Computed values

| Compound | Symmetry | System | Theory | γ_surf [J/m2] |
|---|---|---|---|---|
| trigonal Ca₄Bi₂O₉(0001) surface | P3̄c1 | - | r2SCAN meta-GGA | 0.87 |
| FeB-type YNi(210) surface | - | NM calculation | r2SCAN meta-GGA | 1.22 |
| rhombohedral Ca₃MoO₆(112̄0) surface | R3 | - | r2SCAN+rVV10 | 1.22 |
| tetragonal Li₃CuO₃(201) surface | P4₂/mnm | - | r2SCAN+rVV10 | 1.06 |